Formula & Symmetry & Theory & Result \\
\hline
Bi12RuO20 & I23 & DFT (r2SCAN) & Bi 6s electron count per atom (filled states) 1.7; barycentre of the filled part of the Bi 6s band referenced to the valence band edge Ev -9.97 eV; Bi 6p electron count per atom (filled states) 1.4; barycentre of the filled part of the Bi 6p band referenced to the valence band edge Ev -5.17 eV; Ru 4d electron count per atom (filled states) 6.0; barycentre of the filled part of the Ru 4d band referenced to the valence band edge Ev -3.59 eV \\
ScAcRb2S4 & P2/m & r²SCAN+rVV10 & Bader volume averaged over Rb sites 28.1 Å³; Bader volume averaged over Sc sites 11.1 Å³; Bader volume averaged over Ac sites 24.4 Å³; Bader volume averaged over S sites 33.8 Å³ \\
Ni8BAs2 & C2/m & DFT (r2SCAN) & reflectance at a wavelength of 450 nm 49 %; reflectance at a wavelength of 550 nm 52 %; reflectance at a wavelength of 633 nm 54 %; reflectance at a wavelength of 650 nm 55 % \\
In3Co2 & C2/m & DFT (r2SCAN) & shear modulus G 44.8 GPa; elastic modulus (E) 114 GPa; Poisson ratio 0.28; density 8.38 g/cm³; bulk modulus (K) 85.1 GPa; universal anisotropy index A^U 1.1 \\
NpI2F & R3m & r²SCAN+rVV10 & electron mass m* in the basal (ab) plane 5.5 m_e; conduction-band effective mass along c 28 m_e \\
PdSiS3 & C2/m & r²SCAN+rVV10 & shear modulus G 13.3 GPa; elastic modulus (E) 34.5 GPa; Poisson ratio 0.30; density 3.70 g/cm³; bulk modulus (K) 22.5 GPa; universal anisotropy index A^U 6.4 \\
CaBi2GaO6 & R3 & r²SCAN shifted to the HSE06 gap & calculated absorption threshold measured from the band-gap energy 0.41 eV; photon energy at which the direct absorption coefficient reaches 10 μm⁻¹ 1.70 eV; α_direct at λ = 589 nm 0.090 per μm; ideal solar cell efficiency for a 0.5 μm thick absorber with direct absorption only 14.9 % \\
CoHgKCl5 & C2/c & r²SCAN+U+rVV10 & mean atoms-in-molecules (AIM) charge on K 0.88 e; mean atoms-in-molecules (AIM) charge on Hg 0.97 e; mean atoms-in-molecules (AIM) charge on Co 1.23 e; mean atoms-in-molecules (AIM) charge on Cl -0.62 e \\
ordered Hf0.5Ti0.5Zn2 & Pmmm & DFT (r2SCAN) & PDOS(EF) of hafnium 5d orbitals per eV per atom of Hf 1.39; PDOS(EF) of titanium 3d orbitals per eV per atom of Ti 1.60; PDOS(EF) of zinc 3d orbitals per eV per atom of Zn 0.023 \\
CoGeIrO6 & P-31c & r²SCAN+U & energy above the hull (EAH) 89 meV per atom; density 7.43 g/cm³; SOC-corrected formation energy -1.264 eV/atom \\
Ge3SCl4 & Cc & r²SCAN+rVV10 & intralayer electron effective mass 1.6 m_e; electron effective mass mn* (density of states) 2.6 m_e; Nc at 300 K 1.1e+20 cm⁻³; energy distance from the lowest conduction band to the next 0.16 eV; mh* 4.7 m_e; hole eff. mass (in-plane) 4.8 m_e \\
SnSiSe3 & P2_1/c & hybrid DFT (HSE06) & calculated band gap 2.21 eV \\
AuPdMg3 & Cmcm & DFT (r2SCAN) & imaginary part of the interband dielectric function at 3 eV 6.5; imaginary part of the interband dielectric function at 5 eV 2.8 \\
Cs3SmSb2O6 & P-3m1 & DFT (r2SCAN) & VB1–VB2 splitting 0.69 eV \\
Rh9RuMn2 & P4/mmm & DFT (r2SCAN) & Mn 3d electron count per atom (filled states) 5.5; Mn 3d-band center vs. EF (occupied states) -2.82 eV; Ru 4d electron count per atom (filled states) 7.1; Ru 4d-band center vs. EF (occupied states) -3.17 eV; Rh 4d electron count per atom (filled states) 8.2; Rh 4d-band center vs. EF (occupied states) -2.97 eV \\
Sr4MgV3O12 & I4/mmm & r²SCAN+U shifted to the HSE06 gap & ordinary refractive index at 589 nm 2.71; refractive index along the c axis at 589 nm 2.54 \\